First-principles data

formula  symmetry  functional  mixing energy relative to Al5P2As3 and Ga5P2As3 in the Imm2 structure [meV per atom]
Ga3Al2P2As3  Cm  GFN1-xTB (tight binding)  -34.05